Calculated properties

Compound; Space group; System; Functional; Result
AlMg2Si; #38; -; DFT-PBEsol; volume 20 A^3/atom
Cl4LiY; #12; +2% uniaxial strain along [010], other dimensions held; HSE06+D3; computed electronic band gap 5.3 eV
Na2CsNbO4; I-42m; -; DFT (LDA); "average high-frequency dielectric constant 3.015; direction-averaged n(0) 1.736; optical anisotropy Δn (n_e − n_o) 0.017"
Ag2MnPbSe4; #121; -; DFT-HSE06; computed electronic band gap 0.0 eV
MoRu; #221; -; DFT (LDA); E_form 0.4 eV/atom
AlCu2Hf; #194; on the lattice of TiCu2Al; DFT-r2SCAN; density of states N(E) averaged over approximately E_F ± 0.2 eV 0.268 states/eV per atom
Al8NP7; #115; at 6 GPa; DFT-r2SCAN; volume 18 A^3/atom
Mg3O8Si2Zn; #166; -; PET-OMAD-S (machine-learned potential); "lowest optical phonon frequency at Γ (imaginary shown as negative) 138.6 cm^-1; lattice thermal conductivity (κ_xx + κ_yy + κ_zz)/3 at 300 K 12.44 W/m·K; phonon thermal conductivity perpendicular to the c-axis at 300 K 11.15 W/m·K; lattice thermal conductivity κ_L along c at 300 K 15.02 W/m·K; isotopically pure lattice thermal conductivity κ_pure at 300 K, averaged over x, y and z 12.81 W/m·K"
AlBa2Zn; #123; -; DFT-PBEsol; "density of states N(E) averaged over approximately E_F ± 0.2 eV 0.734 states/eV per atom; mean magnitude of the group velocity on the Fermi surface 4.282 10⁵ m/s; Voigt–Reuss–Hill shear modulus 17.36 GPa; Hill Young's modulus E_H 42.41 GPa; elastic constant C11 53.84 GPa; elastic constant C12 4.02 GPa"
AlAsB2P2; #119; +3% biaxial strain in the (100) plane; r2SCAN+D4; computed minimum vertical band gap 0.792 eV
Cu3In3S5Se; #157; -; PET-OMat-S (machine-learned potential); "elastic constant C44 11.61 GPa; Poisson's ratio (Voigt–Reuss–Hill average) 0.356; longitudinal wave speed c_L in a polycrystal 4.178 km/s; aggregate shear-wave velocity V_S 1.978 km/s; Debye temperature (elastic) 234.9 K"
CuGa2La; #166; -; PET-OMAD-S (machine-learned potential); lowest optical phonon frequency at Γ (imaginary shown as negative) 77.34 cm^-1
Hg3S5Zn2; #44; -; DFT-PBEsol; "Voigt–Reuss–Hill shear modulus 21.73 GPa; Hill Young's modulus E_H 58.82 GPa; Poisson's ratio (Voigt–Reuss–Hill average) 0.353; longitudinal wave speed c_L in a polycrystal 3.827 km/s; aggregate shear-wave velocity V_S 1.822 km/s"
CaFe2S4; #87; -; DFT-HSE06; E_form -1.0 eV/atom
CoSi2Zr2; #12; +0.8% uniaxial strain along [010]; DFT-r2SCAN; lowest optical phonon frequency at Γ (imaginary shown as negative) 126.0 cm^-1
STe3Zn4; #156; -; Stillinger-Weber (force field); volume 26 A^3/atom